DFT-r2SCAN run on Sr2PdCuGa4 (Amm2), (100) surface, Ga termination above SrPd finished: E_vac − E_F = 3.76 eV
r²SCAN+rVV10 run on Ag2GaSbTe4 (Fmm2), (111) surface, ending in Ag over Te finished: E_vac − E_F = 4.24 eV
DFT-r2SCAN run on VIr2Al8 (Immm), (100) surface, VIr2Al8 termination above VIr2Al8 finished: E_vac − E_F = 4.63 eV
DFT-r2SCAN run on Rh2MnAl (Fm-3m), (111) surface, a half layer of Rh termination above Al finished: E_vac − E_F = 4.54 eV
DFT-r2SCAN run on NpH2 (Fm-3m), (100) surface, ending in half a plane of H over Np finished: E_vac − E_F = 3.49 eV
DFT-r2SCAN run on Fe2MoAl (Fm-3m), (111) surface, a half layer of Al termination above Fe finished: E_vac − E_F = 4.25 eV
DFT-r2SCAN run on NiAs-type NbS, (10-11) surface, a half layer of Nb termination above S finished: E_vac − E_F = 3.58 eV
DFT-r2SCAN run on V4GeC2As (P-6m2), (10-10) surface, Ge (out of V2Ge) termination above 2 V (out of V2As) and 2 C finished: E_vac − E_F = 4.02 eV
DFT-r2SCAN run on Y3C4 (P4/mnc), (101) surface, YC termination above C (out of YC), C and YC finished: E_vac − E_F = 2.47 eV
DFT-r2SCAN run on cubic Laves phase ZrMo2, (100) surface, Zr termination above 2 Mo finished: E_vac − E_F = 3.43 eV
DFT-r2SCAN run on NbO2 (C2/m), (001) surface, O termination above Nb finished: E_vac − E_F = 5.15 eV
DFT-r2SCAN run on La2AuGaAl6 (P4mm), (100) surface, LaAuAl3 termination above LaGaAl3 finished: E_vac − E_F = 4.00 eV